DFT results

the aqueous cleavage of the Ge-Ge bond of Ge(GeH3)(OH)2-GeH3 (a cluster model of germanium) by two HF (3 more waters included explicitly, 1 mol dm⁻³ etchant with its components already associated, proceeds associatively) was studied in ωB97M-V/C-PCM//B3LYP-D4 (remark: this method missed its lab check; a lower path may exist; ωB97M-V's barriers for Ge and SiGe are far above those from measured etch rates), where its activation free energy at 25 °C (largest rise from the reactants or any earlier minimum) equals 152.5 kJ/mol and its per-bond log10 TST rate (rate in s⁻¹) for 1 M preassociated etchant at T = 25 °C equals -13.9.
the gas-phase ion-pair formation e⁻ + CHF2CN → CHFCN⁺ + F⁻ + e⁻ (parent molecule: difluoroacetonitrile) was studied in r2SCAN-D4//ωB97X-D3(BJ) (remark: not checked against measurements), where its 0 K thermochemical threshold energy equals 10.99 eV.
rhombohedral indium triphosphide [R-3m, #166] (DFT-r2SCAN optimised crystal structure) was studied in r2SCAN + Boltzmann transport with a constant relaxation time (remark: this method missed its lab check on Hall coefficients for a constant mean free path; the mean Hall coefficient's sign depends on the scattering that is assumed), where its low-field ordinary Hall constant at 295 K for a field applied along the a direction (positive if hole-like) equals -72.0 ×10⁻¹⁰ m³/C, its initial slope dρ_H/dB of the ordinary Hall resistivity at 295 K for B ∥ c (negative if electron-like) equals -65.7 ×10⁻¹⁰ m³/C and its direction-averaged ordinary low-field Hall coefficient RH at 295 K (negative for electrons) equals -69.9 ×10⁻¹⁰ m³/C.
Within hybrid DFT (HSE06), one H atom captured in an O vacancy in a-InGaZnO_x (In:Ga:Zn = 1:2:1) (mean over 3 sites with 1 In + 2 Ga + 1 Zn around the site, Fermi level at the conduction band minimum, against ½O2 and ½H2) (remark: a learned potential made the glass; not checked against measurements; some of its traps are shallow in r2SCAN, and may ionise in a larger cell) is found to have an E^f (q = -1) of 4.73 eV.
Within harmonic transition-state theory on optB88-vdW//rev-vdW-DF2, the reaction C6H6* → CHCHCHCHCHCH* on Cu(111) (remark: the same calculation in rev-vdW-DF2 missed its lab check on barriers) is found to have a log10 of the forward rate constant in s⁻¹ at 200 °C of -13.2, a log10 of the forward rate constant in s⁻¹ at 300 °C of -8.9, a log10 of the forward rate constant in s⁻¹ at 400 °C of -5.9, a log10(k_−1/s⁻¹), reverse step, T = 300 °C of 10.8 and a log10 of the fraction of gas-phase collisions with the surface that lead to reaction at 300 °C of -18.4.
Within DFT (r2SCAN), tetragonal tantalum trialuminide(100) surface [I4/mmm, #139] (D022 structure, 15.3 Å slab, relaxed in the 1×1 cell, cut between atomic planes 1.92 Å apart, with Ta and Al outermost on both sides, for the Al atom 1.89 Å below the outermost atom) is found to have a vertical shift from the bulk lattice site (positive towards the vacuum) of 0.04 Å, a displacement parallel to the surface from the ideal bulk site of 0.01 Å, a QTAIM atomic charge of 0.61 e and a d_min(Al-Al) of 2.693 Å.
cyclo-[CH2CH2CH2CH2CH] on Si-terminated NbSi2(10-12) was studied in optB88-vdW//rev-vdW-DF2 (remark: the same calculation in rev-vdW-DF2 missed its lab check), where its formation energy relative to CH4(g) and H2(g) equals 3.07 eV.
rock-salt BaO [Fm-3m] was studied in HSE06 on r2SCAN+rVV10 geometries, where its calculated band gap Eg equals 3.31 eV. Measurements on it find a band gap of 4.2 eV (single crystal).
The exchange of a host Cu atom with a neighboring Cu vacancy in orthorhombic Cu3Al [Pmmn, #59] (jump between Cu Wyckoff positions from 2b to 4e, length 2.57 Å, fractional displacement (-0.5, -0.25, 0.17), lattice parameter a smaller than b) was studied in LAK + a wind-force scattering model (remark: the same calculation in r2SCAN missed its lab check), where its electron-wind coefficient K = Z*_wind ρ for current along the jump (negative for a push along the electron flow) equals -69 μΩ cm.
The reaction [C2H3O2]* + Mo(C6H6)2 → [C2H3O2]Mo(C6H6)* + C6H6 at a full inhibitor layer of acetic acid (bound by AcOH + NH2* → C2H3O2* + NH3; 4.3 per nm²) on amorphous Si3N4 surface with 4.3 NH2 nm⁻² and 4.3 NH nm⁻² (in-plane cell area 1.16 nm²) was studied in r2SCAN+rVV10 (remark: not checked against measurements; a structure isn't fully relaxed; from a constrained structure, not a true saddle; its edge-sharing tetrahedra may be unusually reactive; one patch of a glass that a learned potential made; the slab has a lower form; the true top may be higher), where its ETS relative to the separated reactants equals 0.05 eV.
Within DFT-LDA, wz-AlN with Si and compensating vacancies on 6.25% and 2.08% of the cation lattice sites, respectively ((0001) film, in-plane biaxial strain +3%, a single quasi-random Al44Si3N48 configuration) (remark: the same calculation in r2SCAN+rVV10 missed its lab check) is found to have an ε∞,⊥ of 4.56 and an electronic contribution-only relative permittivity ε∞,33, 3 ∥ c of 4.72.
the nitrogen-on-oxygen substitutional defect in amorphous indium-gallium-zinc oxide (In:Ga:Zn molar ratio of 2:1:3) (at an O site originally bonded to Ga at 1.86 Å, Zn at 1.95 Å, Ga at 1.95 Å, Fermi level at the conduction band minimum, against ½N2 and ½O2) was studied in hybrid DFT (HSE06) (remark: a learned potential made the glass; not checked against measurements, and a related check on crystals missed; a single hole may be bound too weakly; one site in one model), where its E^f (q = 0) equals 4.61 eV.
A neutral Sb atom on Si's site in H-terminated Si(111) (in-plane supercell area 1.15 nm²) was studied in r2SCAN+rVV10, where its mean bond distance from Sb in the top atomic layer to neighbouring host atoms equals 2.55 Å, its average bond length between Sb in the second atomic layer and its host neighbors equals 2.56 Å, its mean distance from Sb in the third atomic layer to its bonded host neighbours equals 2.56 Å, its mean length of the Sb atom's bonds to the host (in the fourth atomic layer) equals 2.55 Å, its mean length of the Sb atom's bonds to the host (in the eighth atomic layer) equals 2.55 Å and its mean length of the Sb atom's bonds to the host (in the top atomic layer, without that site's H) equals 2.58 Å.
the hydrogen–lanthanum neutral-atom pair in isolation (ΔE = E_pair − ΣE_atom, lowest electronic state identified) was studied in scalar-relativistic PBE0 (remark: not checked against measurements), where its potential energy of interaction with the atoms 0.6 Å apart equals 88.21 eV, its potential energy of interaction with the atoms 0.7 Å apart equals 54.45 eV, its potential energy of interaction with the atoms 0.8 Å apart equals 33.74 eV, its potential energy of interaction with the atoms 0.9 Å apart equals 20.89 eV, its potential energy of interaction with the atoms 1 Å apart equals 12.78 eV and its potential energy of interaction with the atoms 1.1 Å apart equals 7.567 eV.
An O atom (bonded to 1 In, 1 Ga and 1 Zn; 3.26 Å from the defect) at an O vacancy (charge +2; the missing O was bonded to 2 In and 2 Zn; nearest metals Zn at 2.0 Å, In at 2.2 Å, In at 2.5 Å, Zn at 2.6 Å and Ga at 3.1 Å) in amorphous InGaZnO4 was studied in DFT (r2SCAN) (remark: not checked against measurements; a learned potential made the glass; includes a lasting rearrangement of the glass; without the cell's charged background, about 0.2 eV higher per unit of positive charge; with the core hole its sign may differ), where its initial-state contribution to the O 1s binding energy shift from the average over O atoms in the defect-free film equals 0.00 eV and its initial-state contribution to the O 1s binding energy shift, referenced to the same atom with no defect present equals 0.02 eV.
Within HSE06 on r2SCAN+rVV10 geometries, Ca_Hf at the 180° domain wall on (010) in polar orthorhombic Hf0.5Zr0.5O2 (space group Pca2_1) (for a defect in the -2 charge state at (0, 0, 0) of the nonpolar parent cell, one per 53 Å² of Pbca-like wall, tetragonal distortion inverted, polar layers in registry, cation layers alternating along c) (remark: not checked against measurements; uncorrected for its images' field, which can attract the wall) is found to have a binding energy between defect and domain wall, Eb > 0 for attraction of 0.079 eV and an absolute value of the defect energy difference between the two domains of 0.001 eV.